{"compound": "gaseous SnCl(NMe2)2", "system": "name: chlorobis(dimethylamido)tin", "method": "ωB97M-V//ωB97X-D3(BJ)", "remark": "spin-contaminated", "Sn 5p share of the orbital emptied by vertical ionization [%]": 15}